Simulation summary

| Compound | Space group | Functional | Result |
|---|---|---|---|
| trigonal Ga<sub>2</sub>TaTi<sub>3</sub>N<sub>2</sub> | P3m1 | r²SCAN | nearest neighbours (Ti–N) 2.06 Å; nearest neighbours (Ta–N) 2.18 Å; nearest neighbours (Ti–Ga) 2.76 Å |
| rhombohedral Np<sub>3</sub>Li<sub>4</sub>S<sub>8</sub> | R-3m | r²SCAN | nearest neighbours (Li–S) 2.38 Å; nearest neighbours (Li–Li) 2.62 Å; nearest neighbours (Np–S) 2.69 Å |
| rhombohedral IrSr<sub>2</sub>Si | R3m | r2SCAN+rVV10 | nearest neighbours (Ir–Si) 2.39 Å; nearest neighbours (Sr–Ir) 3.22 Å; nearest neighbours (Sr–Si) 3.22 Å |
| monoclinic V<sub>2</sub>TlRb<sub>3</sub>Cl<sub>9</sub> | C2/m | r2SCAN+U+rVV10 | nearest neighbours (V–Cl) 2.36 Å; nearest neighbours (Tl–Cl) 3.03 Å; nearest neighbours (Rb–Cl) 3.44 Å |
| hexagonal BiSnAg<sub>6</sub> | P-6m2 | r²SCAN | nearest neighbours (Ag–Ag) 2.88 Å; nearest neighbours (Ag–Sn) 3.02 Å; nearest neighbours (Ag–Bi) 3.06 Å |
| orthorhombic Au<sub>2</sub>K<sub>4</sub>SbP | Amm2 | r2SCAN+rVV10 | nearest neighbours (Au–P) 2.39 Å; nearest neighbours (Au–Sb) 2.66 Å; nearest neighbours (K–K) 3.32 Å; nearest neighbours (K–P) 3.37 Å |
| SmMnTeO6 | Cc | r2SCAN+U | nearest neighbours (Te–O) 1.89 Å; nearest neighbours (Mn–O) 1.93 Å; nearest neighbours (Sm–O) 2.32 Å |
| cubic Ti<sub>4</sub>Cu<sub>3</sub>LaO<sub>12</sub> | Im-3 | r2SCAN+U | nearest neighbours (Ti–O) 1.97 Å; nearest neighbours (Cu–O) 2.02 Å; nearest neighbours (La–O) 2.61 Å |
| orthorhombic HfLiRbO<sub>3</sub> | Cmcm | r²SCAN | nearest neighbours (Li–O) 1.86 Å; nearest neighbours (Hf–O) 2.11 Å; nearest neighbours (Rb–O) 2.88 Å |
| monoclinic ZrCuRbSe<sub>3</sub> | P2<sub>1</sub>/m | r2SCAN+rVV10 | nearest neighbours (Cu–Se) 2.42 Å; nearest neighbours (Zr–Se) 2.61 Å; nearest neighbours (Rb–Se) 3.38 Å |
| La2Ge2Si | C2/m | r²SCAN | nearest neighbours (Ge–Si) 2.41 Å; nearest neighbours (La–Ge) 3.08 Å |
| C16H11AgN4O3 | P-1, No. 2 | r2SCAN+rVV10 | nearest neighbours (C–H) 1.08 Å; nearest neighbours (C–N) 1.15 Å; nearest neighbours (C–C) 1.22 Å; nearest neighbours (O–N) 1.25 Å; nearest neighbours (Ag–N) 2.15 Å |
| LaPtZn2Al | Imm2 | r²SCAN | nearest neighbours (Pt–Al) 2.51 Å; nearest neighbours (Zn–Zn) 2.55 Å; nearest neighbours (La–Zn) 3.23 Å |
| TlBi2Br7 | P-1 | r2SCAN+rVV10 | nearest neighbours (Bi–Br) 2.73 Å; nearest neighbours (Tl–Br) 3.37 Å |
| CuAlCOCl4 | P-1 | r2SCAN+rVV10 | nearest neighbours (C–O) 1.13 Å; nearest neighbours (Cu–C) 1.80 Å; nearest neighbours (Al–Cl) 2.10 Å |
| tetragonal AlScY<sub>2</sub> | P4mm | r²SCAN | nearest neighbours (Sc–Al) 2.97 Å; nearest neighbours (Y–Al) 3.15 Å; nearest neighbours (Y–Sc) 3.42 Å |
| hexagonal Au<sub>4</sub>Mg<sub>6</sub>Ba | P-6m2 | r²SCAN | nearest neighbours (Mg–Au) 2.75 Å; nearest neighbours (Ba–Au) 3.53 Å |
| orthorhombic ZnCe<sub>2</sub>BaN<sub>4</sub> | Cmcm | r²SCAN | nearest neighbours (Zn–N) 2.00 Å; nearest neighbours (Ce–N) 2.32 Å; nearest neighbours (Ba–N) 2.82 Å |
| tetragonal Ga<sub>3</sub>Ni<sub>12</sub>Mg | P4/mmm | r²SCAN | nearest neighbours (Ni–Ga) 2.49 Å; nearest neighbours (Ni–Ni) 2.49 Å; nearest neighbours (Mg–Ni) 2.52 Å |
| monoclinic Ca<sub>4</sub>S<sub>3</sub>Cl<sub>2</sub> | C2/m | r2SCAN+rVV10 | nearest neighbours (Ca–S) 2.73 Å; nearest neighbours (Ca–Cl) 2.80 Å |
| HfTi3N2 | C2/m | r²SCAN | nearest neighbours (Ti–N) 2.02 Å; nearest neighbours (Hf–N) 2.18 Å |
| tetragonal In<sub>4</sub>PtSc<sub>5</sub> | P4/mmm | r²SCAN | nearest neighbours (Sc–Pt) 2.82 Å; nearest neighbours (Sc–In) 3.13 Å |
| La2O2(CN2) | P63/mmc | r²SCAN | nearest neighbours (C–N) 1.23 Å; nearest neighbours (La–O) 2.40 Å |
| orthorhombic AuCs<sub>3</sub>F<sub>2</sub> | Pmc2<sub>1</sub> | r2SCAN+rVV10 | nearest neighbours (Cs–F) 2.84 Å; nearest neighbours (Cs–Au) 3.58 Å |